DFT results

monoclinic Ti2Nb4C3As3 (C2/c)
functional: DFT (r2SCAN)
occupation n_3d per Ti atom: 2.9
band center ε_3d − EF of occupied Ti states: -2.90 eV
occupation n_4d per Nb atom: 4.1
occupation n_2p per C atom: 3.3
band center ε_2p − EF of occupied C states: -4.25 eV
occupation n_4s per As atom: 1.5